DFT results

At the HSE06 level, the (100) surface of TlSe-type InGaSe2 (I4/mcm) (4.0 Å film) shows an ionization potential of 5.72 eV. According to TM, a neutral Al vacancy defect (site 1 of 7) in Al7P5As2 (Cm) (supercell size: 42 atoms) has a total magnetic moment per cell of 3 μ_B and a maximum spin magnetic moment on a single atom of 0.259 μ_B. According to r²SCAN+D3(BJ)-ATM, a substitutional Sc impurity at the Ba site (12-fold site) in Ba3SrNb2O9 (P-3m1) (1 in every 9 substituted) (remark: doubtful: the cell's symmetry or starting geometry may have kept it from a lower structure) has an energy of substitution of 2.53 eV. At the HSE06 level, a neutral In vacancy defect (site 2 of 3) in ScIn6AlN8 (C2/m) (supercell size: 32 atoms) shows a theoretical largest energy gap near the Fermi level of 0.522 eV, a theoretical gap between the highest occupied and lowest unoccupied levels of 0.000 eV, a total magnetic moment per cell of 3 μ_B and a maximum spin magnetic moment on a single atom of 0.487 μ_B. At the GGA-PBEsol level, a (110)-oriented RhBi4 surface (P4/nbm) (19.9 Å slab) shows an E_vac − E_F of 3.98 eV. According to r²SCAN, a substitutional Cu impurity at the Zn site (next to 8 Zn) in YScZn6 (P4/mmm) (1 in every 24 substituted) has an energy of substitution of -0.04 eV. At the r²SCAN+rVV10 level, a substitutional Bi impurity at the Zr site in SrZrGeO5 (C2/c) (1 in every 4 substituted) shows a total magnetic moment per cell of 1 μ_B and a maximum spin magnetic moment on a single atom of 0.204 μ_B. According to GGA-PBEsol, a substitutional Bi impurity at the Sn site (site 1 of 2) in Sn6AsTe3S2 (C2/m) (1 in every 18 substituted) has a N(E) within ~0.4 eV of E_F of 0.282 states/eV per atom.